DFT results

## Ge segregant at the O-terminated Cu(111)/SiO2(0001) coincidence interface (SiO2 as α-quartz), most stable site, solute coverage 1 atom per 0.66 nm², 4:1 coincidence cell, 0° rotation, SiO2 strained 2.8% and 2.8%
r²SCAN results
remark: an idealized interface, with no sites tried inside the SiO2
shortest Ge-O distance from the solute: 1.77 Å
shortest Ge-Cu distance from the solute: 2.25 Å
Bader charge of the Ge solute: 1.29 e
Voronoi volume of the Ge solute: 12.7 Å³